Mg2Pd8Zn [Cmmm], In substituting for Mg, 1 in 6 by r2SCAN meta-GGA => substitution energy E$_{sub}$ -0.01 eV